Calculations on the carbon-titanium pair (C_O–Ti_Hf) in o-HfO2 (space group Pca21) (charge +1, spin 1/2, on the O site with 3 Hf at a mean 2.10 Å, about C1 symmetry, nucleus: Hf with 7 O at 2.04 to 2.42 Å, 3.23 Å from the atom with the most spin) with HSE06 (remark: hardly checked against measurements for such a metal; this charge is never the stable one; the electron may be partly the host's own; the isotropic part lacks core polarization) yield a principal ¹⁷⁷Hf hyperfine value (smallest in size) of 22.8 MHz, a principal ¹⁷⁷Hf hyperfine value (middle in size) of 23.2 MHz and a principal ¹⁷⁷Hf hyperfine value (largest in size) of 27.3 MHz. Calculations on S on Sb's site in zinc-blende GaSb (space group F-43m) (charge +1, no free-carrier scattering, 1e20 defects/cm³) with r2SCAN + T-matrix and Boltzmann transport (remark: this method missed its lab check on dopants that give free carriers; the defect's scattering is probably a little low) yield a mean phonon-defect scattering rate (0.5 THz) of 0.038 ns⁻¹, a mean phonon-defect scattering rate (1 THz) of 0.67 ns⁻¹, a mean phonon-defect scattering rate (1.5 THz) of 9.6 ns⁻¹, a mean phonon-defect scattering rate (2 THz) of 46 ns⁻¹ and a mean phonon-defect scattering rate (3 THz) of 17 ns⁻¹.